Simulation summary

Cu1 Mg1 Mn4 O8 in F4̄3m, No. 216 by DFT-PBE (remark: doubtful) → density of states within about 0.4 eV of the Fermi level 0.493 states/eV per atom, spin polarisation near the Fermi level -81.47 %
As4 Hf1 Ir3 Rh3 in Amm2, No. 38, (100)-plane biaxial strain: +2% by DFT-PBE → density of states within about 0.4 eV of the Fermi level 0.509 states/eV per atom, energy relative to the unstrained cell 6.135 meV/atom, mean in-plane stress, positive in tension 2.725 GPa